DFT results

hcp zinc (0001), 7.2 Å thick film | PBE | WF 4.33 eV [experiment: work function = 4.26 eV ((0001) face, photoelectric)]
hcp metallic rhodium (10-11), 6.2 Å thick film | PBE | ⟨d_NN⟩ 2.650 angstrom | slab thickness between the outermost nuclei 4.354 angstrom | minimum interatomic distance 2.641 angstrom